| Formula | Space group | System | Method | Remark | Result |
|---|---|---|---|---|---|
| rhombohedral SrNi4O8 | R-3m | temperature: 300 | Boltzmann equation in PET-OMat, on a structure that the potential relaxed and DFT didn't | - | mean width of the phonons, as a share of their frequency, at 300 K by the Boltzmann equation in a learned potential 1.70 %; share of the lattice thermal conductivity that is tunnelling between modes at 300 K by the Boltzmann equation in a learned potential 8.00 %; share of the heat-carrying phonons' scattering that is by four-phonon collisions at 300 K by the Boltzmann equation in a learned potential 2.0 %; free path beyond which half of the heat is carried at 300 K by the Boltzmann equation in a learned potential 12.1 nm |
| trigonal CaPtTeO6 | P312 | - | r2SCAN | - | lattice thermal conductivity in its best direction at 300 K by the Boltzmann equation in r2SCAN 19.40 W/(m K) |
| SiS | Pnma | (100) surface | r²SCAN+rVV10 | - | work function 4.10 eV |
| (21-1)-oriented monoclinic Zn3Al2Te6 surface | C2 | - | r²SCAN+rVV10 | - | surface energy 0.51 J/m2 |
| Mg2GeO4 | Fd-3m | - | AMSET without the carriers' screening of phonons (r²SCAN's bands fitted to HSE06's, with spin-orbit coupling) | - | share of polar phonons in the pure crystal's scattering of electrons at 900 K 99 %; ratio of the best axis's peak power factor with electrons at 900 K by AMSET to the worst axis's at that doping 1.0; peak power factor with electrons at 900 K by AMSET along the best axis 2.4 μW/(cm K²); conductivity with 10¹⁹ electrons per cm³ at 900 K by AMSET 19 S/cm; mobility with 10¹⁹ electrons per cm³ at 900 K by AMSET 12 cm²/(V s) |
| tetragonal Ca4MnSe5 | I-4 | - | r²SCAN+rVV10 | - | energy of formation -1.75 eV/atom |
| Nb6FeAl | Pm-3 | - | r2SCAN | - | density 7.83 g/cm³; energy above competing phases 27 meV/atom; cohesive energy 5.97 eV/atom; states at Fermi level 0.76 per eV per atom |
| rhombohedral Ca2Hf7O16 | R-3 | - | HSE06 | - | theoretical least direct gap 6.01 eV; theoretical band gap with spin-orbit coupling 5.98 eV |
| hexagonal Zr5AlPb3 | P6_3/mcm | - | HSE06, intrinsic part, bands filled at 300 K | - | spin Hall conductivity in HSE06 -233 ħ/e S/cm; spin Hall conductivity in HSE06 with the spin along its own flow 178 ħ/e S/cm |
| cubic MoSi | P2_13 | - | r2SCAN | - | spread of the superconducting gap over the Fermi surface in r2SCAN, with any correction for spin-orbit coupling 14 %; London penetration depth without defects in r2SCAN, with any correction for spin-orbit coupling 73 nm; coherence length without defects in r2SCAN, with any correction for spin-orbit coupling 19 nm; product of λ and the phonons' mean square energy in r2SCAN, with any correction for spin-orbit coupling 418 meV²; logarithmic mean energy of the phonons that couple in r2SCAN, with any correction for spin-orbit coupling 15.6 meV |
| monoclinic ordered Bi2Te2.5S0.5 | Cm | - | r²SCAN+rVV10 | - | lattice thermal conductivity in its best direction at 300 K by the Boltzmann equation in r2SCAN 1.41 W/(m K) |
| Sr2NiTaO6 | I4/m | - | r²SCAN, with independent particles | - | film's extinction coefficient k at 365 nm 0.50; film's refractive index n at 365 nm 2.22 |
| Ba3Nb4O12 | Im-3m | temperature: 300 | Boltzmann equation in PET-OMat, on a structure that the potential relaxed and DFT didn't | - | mean width of the phonons, as a share of their frequency, at 300 K by the Boltzmann equation in a learned potential 1.95 %; share of the lattice thermal conductivity that is tunnelling between modes at 300 K by the Boltzmann equation in a learned potential 9.19 %; share of the heat-carrying phonons' scattering that is by four-phonon collisions at 300 K by the Boltzmann equation in a learned potential 6.2 %; free path beyond which half of the heat is carried at 300 K by the Boltzmann equation in a learned potential 29.1 nm |
| Mg2CoTa2O8 | C2/c | - | Boltzmann equation in r²SCAN+U | - | share of the lattice thermal conductivity that is tunnelling between modes at 300 K by the Boltzmann equation in r2SCAN+U 11.08 %; mean width of the phonons, as a share of their frequency, at 300 K by the Boltzmann equation in r2SCAN+U 1.72 % |
| In3AlAs4 | P-43m | - | r²SCAN+rVV10 with the gap of HSE06, with independent particles | - | film's extinction coefficient k at 193 nm 2.61; film's refractive index n at 193 nm 1.58 |
| (11-23)-oriented rhombohedral PaV3O6 surface | R3 | - | r2SCAN | may be polar | surface energy 1.51 J/m2 |
| InAsS4 | I-4 | - | r²SCAN+rVV10 | - | net moment 0.00 μB/atom |
| orthorhombic BaGe2O5 | Cmce | - | HSE06 | - | theoretical band gap 3.98 eV |
| double perovskite Cs2NaMoCl6 | - | - | HSE06 with independent particles, at long wavelengths | - | long-wave birefringence by independent particles on HSE06's bands 0.001; long-wave refractive index by independent particles on HSE06's bands 1.73 |
| tetragonal Zr2Ni2Pd | P4/mbm | - | r²SCAN with the coupling to phonons | - | Sommerfeld coefficient γ in r2SCAN, with any correction for spin-orbit coupling 10.18 mJ/(mol K²) |
| monoclinic Rb3FeO3 | C2/m | - | r²SCAN+U | - | volume 20.2 Å³/atom |
| monoclinic Zn2Al2S5 | P2_1 | - | a photodiode's simulation (drift-diffusion, with HSE06's gap and AMSET on r²SCAN's bands) | for evenly absorbed light, since the calculation absorbs none | photodiode bandwidth 1.55 GHz; saturation current density 260.6 A/cm² |
| monoclinic MgZn2Te3 | Cc | - | HSE06 | - | theoretical band gap 2.52 eV |
| 2H-CuAlO2 | - | - | a fit to the RPA's screening (on r²SCAN's bands) | - | inverse range of the screening 1.40 Å⁻¹ |